First-principles data

DD-RSH-CAM predicts that a neutral S vacancy (site 3 of 3) in WMoS3Te (space group R3m) (24-atom cell) has a theoretical widest gap near the Fermi level of 0.460 eV, a theoretical gap between filled and empty levels of 0.460 eV, a net spin moment of the cell of 0.000 μB and a largest spin moment on one atom of 0.000 μB.